Simulation summary

r²SCAN+rVV10 gives the etch step (*O)2SiF2 + CH3F(g) → (*O)SiF3 + *OCH3 (CH3F breaking the Si-O back bond; once the site has reacted with 1 HF) on α-cristobalite SiO2(101) with 4.9 single silanols per nm² (1.63 nm² cell) (remark: charges from the smooth valence density) a partial charge (Bader) on the reacting silicon at the transition state of 3.29 e, a partial charge (Bader) on the reacting oxygen at the transition state of -1.50 e, a partial charge (Bader) on the reacting carbon at the transition state of 0.02 e and a partial charge (Bader) on the reacting fluorine at the transition state of -0.77 e.